First-principles data

* clean Cu(111) surface, reaction AlEt3 → C6H14Al* + H* (by C-H scission; AlEt3 = triethylaluminium), at a gas pressure of 10 Pa, in a 0.88 nm² simulation cell: transition-state theory on r²SCAN+rVV10 (remark: this method missed its lab check on sticking probabilities; assumes that the H is carried off; crowded by its periodic images) log10(r_net / s⁻¹) per site at 150 °C, competing reactions neglected 3.3, log10(r_net / s⁻¹) per site at 250 °C, competing reactions neglected 4.2, log10(r_net / s⁻¹) per site at 350 °C, competing reactions neglected 3.7, log10(r_net / s⁻¹) per site at 450 °C, competing reactions neglected 3.2
* gaseous ZrCl(NH2)3, name: triamidochlorozirconium: PBE0-D3(BJ)//ωB97X-D3(BJ) (remark: not checked against measurements) vertical IE 9.14 eV, adiabatic IE 8.47 eV